DFT results

The recoil ejection of S from the surface of molybdenum (100) (clean starting surface, added sulfur coverage 5.1 nm⁻²) (outward normal impulse on an outermost sulfur atom bound to the surface via 5 molybdenum neighbors, recoil energy 7.471 eV, one trajectory in a 0.79 nm² simulation cell at 0 K) was studied in r2SCAN molecular dynamics, where its force pulling the S atom back toward the surface at 8.13 fs equals 2.22 eV/Å, its force pulling the S atom back toward the surface at 17.01 fs equals 3.09 eV/Å, its force pulling the S atom back toward the surface at 25.47 fs equals 3.29 eV/Å, its force pulling the S atom back toward the surface at 37.99 fs equals 2.76 eV/Å, its force pulling the S atom back toward the surface at 54.43 fs equals 1.21 eV/Å and its force pulling the S atom back toward the surface at 71.41 fs equals 0.80 eV/Å.